When the model's only N atom bonded to three Al and one Ga in the Al0.25Ga0.75N in a stack of SiO2/Al0.25Ga0.75N system (polar Al0.25Ga0.75N orientations) is calculated with PBEsol on HSE06 geometries (remark: atoms' shifts narrowly missed their lab check; one small model of the interface), the initial-state N 1s binding-energy shift (relative to the mean line inside the Al0.25Ga0.75N) is -0.24 eV.